First-principles data

| formula | space group | case | theory | d_min(Ga–As) at peak stress (neighbor pairs of the unstrained lattice) [Å] | longest Ga-As distance at maximum stress among pairs that are neighbours in the undeformed lattice [Å] | d_min(Al–As) at peak stress (neighbor pairs of the unstrained lattice) [Å] | longest Al-As distance at maximum stress among pairs that are neighbours in the undeformed lattice [Å] |
|---|---|---|---|---|---|---|---|
| GaAs | F-43m, #216 | ordered alloy with Al substituting for 1 of 4 Ga atoms, P-43m Ga3AlAs4 cell, zero net charge, (111)[11-2] shear deformation with all other strains free to relax | r2SCAN | 2.44 | 2.56 | 2.44 | 2.54 |